Simulation summary

Calculations on AlH insertion into H3Ge-OH with r²SCAN (PySCF) yield a binding energy of the pre-reaction complex of 64.14 kJ mol⁻¹, a ΔE‡_ins of -53.44 kJ mol⁻¹ and an energy of reaction of -282.25 kJ mol⁻¹.
Calculations on the insertion of Ga(PH2) into H3Ge-Cl with CCSD(T) at the basis limit yield a binding energy of the pre-reaction complex of 21.54 kJ mol⁻¹, a ΔE‡_ins of 43.06 kJ mol⁻¹ and an energy of reaction of -141.54 kJ mol⁻¹.
Calculations on SiHCl insertion into H3Si-F with OrbMol (a learned potential, on PBE0 structures) yield a binding energy of the pre-reaction complex of 23.35 kJ mol⁻¹, a ΔE‡_ins of 24.47 kJ mol⁻¹ and an energy of reaction of -183.31 kJ mol⁻¹.
Calculations on SiCl(NH2) insertion into H3Si-I with CCSD(T) at the basis limit yield a binding energy of the pre-reaction complex of 11.43 kJ mol⁻¹, a ΔE‡_ins of 50.18 kJ mol⁻¹ and an energy of reaction of -127.70 kJ mol⁻¹.
Calculations on GeHF insertion into H3Si-NH2 with HSE06 (PySCF) yield a binding energy of the pre-reaction complex of 68.12 kJ mol⁻¹, a ΔE‡_ins of 34.46 kJ mol⁻¹ and an energy of reaction of -83.18 kJ mol⁻¹.
Calculations on AlF insertion into H3Si-Cl with OrbMol (a learned potential, on PBE0 structures) yield a binding energy of the pre-reaction complex of 13.61 kJ mol⁻¹, a ΔE‡_ins of 83.32 kJ mol⁻¹ and an energy of reaction of -113.01 kJ mol⁻¹.
With CCSD(T) at the basis limit, we obtain for SiH2 insertion into H3Si-OH a binding energy of the pre-reaction complex of 58.63 kJ mol⁻¹, a ΔE‡_ins of -28.52 kJ mol⁻¹ and an energy of reaction of -215.49 kJ mol⁻¹.
With OrbMol (a learned potential, on PBE0 structures), we obtain for the insertion of Ga(CH3) into H3CH2Si-PH2 a binding energy of the pre-reaction complex of 10.44 kJ mol⁻¹ and an energy of reaction of -87.22 kJ mol⁻¹.
Calculations on AlH insertion into H3Si-NH2 with HSE06 (Psi4) yield a binding energy of the pre-reaction complex of 53.82 kJ mol⁻¹ and an energy of reaction of -178.85 kJ mol⁻¹.
Calculations on AlCl insertion into H3SiH2Si-Cl with MP2 (Psi4) yield a binding energy of the pre-reaction complex of 14.58 kJ mol⁻¹, a ΔE‡_ins of 52.98 kJ mol⁻¹ and an energy of reaction of -149.67 kJ mol⁻¹.
With OrbMol (a learned potential, on PBE0 structures), we obtain for GaH insertion into H3Ge-NHSiH3 a binding energy of the pre-reaction complex of 21.11 kJ mol⁻¹, a ΔE‡_ins of 54.15 kJ mol⁻¹ and an energy of reaction of -131.14 kJ mol⁻¹.
Calculations on the insertion of AlF into H3Sn-PH2 with HSE06 (PySCF, basis: jun-cc-pV(Q+d)Z) yield a binding energy of the pre-reaction complex of 8.99 kJ mol⁻¹, a ΔE‡_ins of 54.84 kJ mol⁻¹ and an energy of reaction of -106.81 kJ mol⁻¹.
Calculations on SiH2 insertion into H3Si-NH2 with CCSD(T) (Psi4, jul-cc-pV(D+d)Z) yield a binding energy of the pre-reaction complex of 86.05 kJ mol⁻¹, a ΔE‡_ins of -23.44 kJ mol⁻¹ and an energy of reaction of -200.63 kJ mol⁻¹.
With CCSD(T) (PySCF, jul-cc-pV(D+d)Z), we obtain for AlH insertion into Cl3Si-OH a binding energy of the pre-reaction complex of 18.50 kJ mol⁻¹, a ΔE‡_ins of 18.53 kJ mol⁻¹ and an energy of reaction of -145.87 kJ mol⁻¹.
With CCSD(T) (Psi4, jul-cc-pV(D+d)Z), we obtain for SnHF insertion into H3Si-PH2 a binding energy of the pre-reaction complex of 50.42 kJ mol⁻¹ and a ΔE‡_ins of 109.70 kJ mol⁻¹.
Calculations on the insertion of Al(SH) into H3Si-OSiH3 with CCSD(T) at the basis limit yield a binding energy of the pre-reaction complex of 19.60 kJ mol⁻¹, a ΔE‡_ins of 31.67 kJ mol⁻¹ and an energy of reaction of -147.48 kJ mol⁻¹.
With MP2 (Psi4), we obtain for the insertion of SiBr2 into H3Ge-NH2 a binding energy of the pre-reaction complex of 108.12 kJ mol⁻¹, a ΔE‡_ins of -24.05 kJ mol⁻¹ and an energy of reaction of -233.20 kJ mol⁻¹.
Calculations on the insertion of AlCl into H3Si-PH2 with ωB97M-V (Psi4, def2-TZVPD) yield a binding energy of the pre-reaction complex of 12.90 kJ mol⁻¹ and an energy of reaction of -78.37 kJ mol⁻¹.
Calculations on CF(OH) insertion into H3Si-SbH2 with CCSD(T) at the basis limit yield a binding energy of the pre-reaction complex of 15.65 kJ mol⁻¹, a ΔE‡_ins of 40.12 kJ mol⁻¹ and an energy of reaction of -125.08 kJ mol⁻¹.
With CCSD(T) at the basis limit, we obtain for Al(CH3) insertion into ClH2Si-Cl a binding energy of the pre-reaction complex of 8.25 kJ mol⁻¹, a ΔE‡_ins of 26.29 kJ mol⁻¹ and an energy of reaction of -180.31 kJ mol⁻¹.
With OrbMol (a learned potential, on PBE0 structures), we obtain for AlF insertion into H3Si-PH2 a binding energy of the pre-reaction complex of 12.44 kJ mol⁻¹, a ΔE‡_ins of 174.96 kJ mol⁻¹ and an energy of reaction of -67.69 kJ mol⁻¹.
With OrbMol (a learned potential, on PBE0 structures), we obtain for the insertion of SiFI into H3Si-F a binding energy of the pre-reaction complex of 20.37 kJ mol⁻¹ and a ΔE‡_ins of 57.50 kJ mol⁻¹.
With OrbMol (a learned potential, on PBE0 structures), we obtain for the insertion of SiHI into H3Si-Cl a binding energy of the pre-reaction complex of 27.26 kJ mol⁻¹ and a ΔE‡_ins of 11.34 kJ mol⁻¹.
Calculations on CHF insertion into H3Si-PH2 with OrbMol (a learned potential, on PBE0 structures) yield a binding energy of the pre-reaction complex of 112.24 kJ mol⁻¹, a ΔE‡_ins of -78.93 kJ mol⁻¹ and an energy of reaction of -311.80 kJ mol⁻¹.
With MP2 (PySCF), we obtain for SiCl(SiH3) insertion into H3SiH2Si-OH a binding energy of the pre-reaction complex of 72.92 kJ mol⁻¹, a ΔE‡_ins of -47.78 kJ mol⁻¹ and an energy of reaction of -228.72 kJ mol⁻¹.
With ωB97M-V (Psi4, def2-TZVPD), we obtain for GeH2 insertion into H3Si-NH2 a binding energy of the pre-reaction complex of 80.33 kJ mol⁻¹, a ΔE‡_ins of 1.53 kJ mol⁻¹ and an energy of reaction of -112.57 kJ mol⁻¹.
With CCSD(T) at the basis limit, we obtain for AlH insertion into H3SiH2Si-AsH2 a binding energy of the pre-reaction complex of 17.64 kJ mol⁻¹, a ΔE‡_ins of 36.65 kJ mol⁻¹ and an energy of reaction of -152.34 kJ mol⁻¹.
Calculations on C(OH)2 insertion into FH2Si-PH2 with OrbMol (a learned potential, on PBE0 structures) yield a binding energy of the pre-reaction complex of 22.06 kJ mol⁻¹, a ΔE‡_ins of 33.27 kJ mol⁻¹ and an energy of reaction of -109.56 kJ mol⁻¹.
With r²SCAN (PySCF), we obtain for SiH(NH2) insertion into H3Ge-F a binding energy of the pre-reaction complex of 13.07 kJ mol⁻¹, a ΔE‡_ins of -6.64 kJ mol⁻¹ and an energy of reaction of -269.72 kJ mol⁻¹.
With HSE06 (Psi4), we obtain for AlCl insertion into H3Si-NHSiH3 a binding energy of the pre-reaction complex of 14.15 kJ mol⁻¹, a ΔE‡_ins of 60.62 kJ mol⁻¹ and an energy of reaction of -121.91 kJ mol⁻¹.
With MP2 (PySCF), we obtain for C(OH)(OCH3) insertion into H3Si-PH2 a binding energy of the pre-reaction complex of 11.51 kJ mol⁻¹, a ΔE‡_ins of 47.07 kJ mol⁻¹ and an energy of reaction of -126.12 kJ mol⁻¹.
With MP2 (PySCF), we obtain for N(NH2) insertion into H3Ge-AsH2 a binding energy of the pre-reaction complex of 14.32 kJ mol⁻¹, a ΔE‡_ins of 52.02 kJ mol⁻¹ and an energy of reaction of -160.59 kJ mol⁻¹.